NiPdSiTi [F4̄3m] by DFT (r2SCAN) => volume per atom 13.3 A^3/atom
O₅SeTi₃ [P31m] by rVV10 => calculated band gap 1.63 eV
Ga₂In₃P₃Sb₂ [R3m], +3% strain along the [11̄00] axis, no transverse cell relaxation by WC => calculated band gap 0.00 eV
NiPt₃ [Pm3̄m], in the TaPt₃ lattice by r2SCAN+rVV10 (remark: doubtful) => degree of spin polarisation around EF -49.47 %
YPt3P [P4mm], -3% biaxial strain in the (001) plane by DFT-PBEsol => electronic DOS in a window of about ±0.2 eV centered on the Fermi energy 0.379 states/eV per atom, E_strained − E_unstrained 31.68 meV/atom, average of the two in-plane principal stresses (tension taken as positive) -10.68 GPa
BN [P6̄m2] by RPA@r2SCAN => heat of formation -1.30 eV atom⁻¹ [measured: BN (hexagonal, P63/mmc): formation enthalpy = -254.4 kJ/mol (298 K)]
GeLa₂Ni₂Si [P6̄m2] by hybrid DFT (HSE06) => electronic DOS in a window of about ±0.2 eV centered on the Fermi energy 0.633 states/eV per atom
GeO₈SnTi₂ [Cmmm] by hybrid DFT (HSE06) => calculated band gap 3.14 eV
NbAuIn2 [P4/mmm] by r2SCAN+SOC => volume per atom 19.2 A^3/atom
rocksalt BaO, pressure: 8 GPa by DFT-PBEsol => volume per atom 19.0 A^3/atom
VIr7 [Fm-3m] by DFT-PBEsol => Hill-averaged Poisson ratio 0.235, speed of sound (longitudinal, polycrystalline) 5.742 km s⁻¹, transverse wave speed cT in a polycrystalline solid 3.379 km s⁻¹, θD^el 464.2 K
AsCMoTi [P6₃mc] by DFT (r2SCAN) => electron-phonon resistivity at 300 K 36.5 micro-ohm cm
As₂Li₂MgZn [P4̄m2] by hybrid DFT (HSE06) => calculated band gap 1.60 eV
scheelite-type O₄VY by HSE06+BSE => binding energy E_bind of the lowest momentum-direct exciton 1.021 eV, lowest bright exciton energy 3.739 eV, n(589 nm) with excitonic effects 2.268 [measured: O4VY (tetragonal, I41/amd): refractive index = 2.1 (single crystal, average index)]
HfO₄Zr [Cmmm], (100) biaxial strain, ε = +1% by DFT (r2SCAN) => volume per atom 12.8 A^3/atom
As₄Be₂SiSn [I4̄], (110) biaxial strain, ε = +0.8% by HISS => calculated band gap 1.60 eV